## TiSe$_5$ [Cmcm, No. 63]
r2SCAN+rVV10 results
computed band gap: 0.00 eV